bare, distorted (100) surface of cubic TaN, N atom (bonded to Ta of the surface) of adsorbed atomic N, surface coverage 0.65 nm⁻²
functional: RPBE ΔSCF on r²SCAN+rVV10 geometries
remark: its lab check passed, but had no case like this; the thin slab distorts; the surface is metastable, as it has a lower form; the slab is probably too thin, so it may be 0.4 eV off; a bond of the surface opens
N 1s binding energy (referenced to the Fermi level, calibrated to one measured line): 394.87 eV
ΔE_B(N 1s) relative to the substrate line: -3.58 eV

Si3N4 on polar-face Al0.25Ga0.75N, interstitial H (charge -1; 5.1 Å into the Al0.25Ga0.75N from the interface at the metal face (0001) of Al0.25Ga0.75N; nearest its centre are H at 0.0 Å, Al at 1.8 Å and Ga at 1.9 Å) in a stack
functional: PBEsol on HSE06 geometries
remark: atoms' shifts narrowly missed their lab check; one small model of the interface
defect-induced N 1s core-level binding energy shift (initial-state approximation, single atom at 2.4 Å from the defect centre, higher-valued of 2 groups there): -0.53 eV
change in Ga 2p binding energy on introducing the defect (initial-state model, 3-atom average at 2.6 Å from the defect centre): -0.34 eV
defect-induced initial-state Ga 2p CLS of a single atom at 3.7 Å from the centre of the defect: -0.45 eV
defect-induced initial-state N 1s CLS of a single atom at 3.7 Å from the centre of the defect: -0.35 eV
defect-induced initial-state Al 2p CLS of a single atom at 3.7 Å from the centre of the defect: -0.49 eV
defect-induced initial-state Ga 2p CLS of a single atom at 3.8 Å from the centre of the defect: -0.40 eV

a regular Si-Ge bond near the interface of SiO2 on Ge(001), 0.2 Å into the amorphous SiO2 from interface 2, total charge +1, reaction: Si-H-Ge → Si-Ge + H on a nearby anion
functional: HISS
remark: one path at one site in one model; an end point may not be fully relaxed; the path dips below its end; the products have a lower arrangement; not checked against measurements
energy difference between final and initial states, E_f − E_i: 0.34 eV

a shorted capacitor of tetragonal (P4mm) KNbO3 (001) between Au(001) electrodes, 16 cation planes thick, ending in NbO2 below and KO above, fcc Au strained to fit the film, abrupt single-domain model, polarized toward the top interface, reached by spontaneous reversal from the opposite polarity
functional: r²SCAN+rVV10
remark: not checked against measurements
out-of-plane strain ε_33 at the film's midplane (reference: bulk at the same in-plane lattice): 0.9 %
bulk-averaged out-of-plane polar cation–anion offset Δz_bulk: 0.14 Å

zinc-blende-structure ZnS(110), clean, etch step *SH + *SH → *S + H2S(g) (H2S forming from SH and a neighbouring SH; once the site has reacted with 2 HCl), 1.22 nm² supercell
functional: rev-vdW-DF2//r²SCAN+rVV10
remark: not checked against measurements; a higher saddle may lie on the way; a spin crossing wasn't calculated; other bonds change too; the initial surface may have a lower form; the path doesn't form the gaseous product; the saddle covers only a later part of the step; the saddle covers only part of the step
reverse activation energy from the adsorbed products: 0.79 eV

reaction Co(CO)3(NO)* → Co(CO)2(NO)* + CO* on the Co/Si termination of CoSi(100) precovered by CH3 at 5.1 per nm², supercell area of 1.17 nm²
functional: r²SCAN+rVV10//rev-vdW-DF2
remark: the same calculation in rev-vdW-DF2 missed its lab check on clean surfaces' barriers; the surface itself rearranges; the layer rearranges into a higher form than its reference, and a lower one may exist; an adsorbed state may be short-lived; the barrier may be too high, as the path starts above the reactants' lowest state; the slab's lower magnetic state isn't used
intrinsic activation energy of the surface step, from the adsorbed reactant: 1.15 eV

Fe on Ga's site with added H near the interface of amorphous HfO2 on amorphous InGaZnO4, 2.9 Å into the amorphous InGaZnO4 from interface 1
functional: DFT-HSE06
remark: one site in one model; the glass itself may hold the carrier; not checked against measurements
(+2/+1) charge transition level above the VBM of amorphous InGaZnO4: 0.75 eV

non-polar orthorhombic (Pbcn) HfO2 with Y on 6.25% of the cation sites and compensating vacancies on 1.56% of the O sites, with the dopants filling adjacent cation planes in turn, normal to the polar phase's c axis, Hf30Y2O63 supercell, zero stress
functional: DFT-PBEsol
remark: not checked against measurements
theoretical bandgap (counting any defect levels): 3.8 eV